DFT results

When a freestanding sheet of Sb$_2$Ge$_3$O$_9$ (P6$_3$/m) (thickness of 2 layers) is calculated with LDA, the hole effective mass (harmonic mean over directions) is 1.642 m₀.
When Ga$_3$Al$_5$C$_2$O$_8$ (P1) is calculated with GGA-PBEsol (remark: doubtful), the hole effective mass (harmonic mean over directions) is 4.118 m₀.
We ran GGA-PBE on RbCs$_3$Cl$_2$Br$_2$ (I4/mmm) (remark: doubtful) and found that its hole effective mass (harmonic mean over directions) is 1.732 m₀.
When Ge$_3$Si$_5$ (Cm) is calculated with GGA-PBEsol, the hole effective mass (harmonic mean over directions) is 0.166 m₀.
We ran revTPSS on Sn2Ge3Se2S3 (Cm) (remark: doubtful: the gap is so narrow that the bands may be inverted) and found that its hole effective mass (harmonic mean over directions) is 0.142 m₀.
When WMoO4 (Cm) is calculated with GGA-PBE, the hole effective mass (harmonic mean over directions) is 0.494 m₀.
We ran rVV10 on WMoTe4 (Cm) and found that its hole effective mass (harmonic mean over directions) is 1.458 m₀, its G$_H$ is 25.10 GPa, its Young's modulus (Voigt–Reuss–Hill average) is 62.29 GPa and its isotropic Poisson ratio (VRH) is 0.241.
When Cs2CdHgCl6 (Fm-3m) is calculated with RPBE (remark: doubtful), the hole effective mass (harmonic mean over directions) is 0.637 m₀.
When ZnCdMgTe$_3$ (Imm2) is calculated with LDA, the hole effective mass (harmonic mean over directions) is 0.230 m₀ and the highest Γ-point phonon frequency of the simulation cell is 281.2 1/cm.
When Cd$_3$Zn$_2$MgO$_6$ (Cm) is calculated with GGA-PBE, the hole effective mass (harmonic mean over directions) is 0.357 m₀.
When Sn3SSe5 (Cm) is calculated with r2SCAN+D3(BJ) (remark: doubtful), the hole effective mass (harmonic mean over directions) is 0.483 m₀.
We ran rev-vdW-DF2 on a freestanding sheet of Si$_3$H (P-3m1) (thickness of 2 layers) and found that its hole effective mass (harmonic mean over directions) is 0.219 m₀.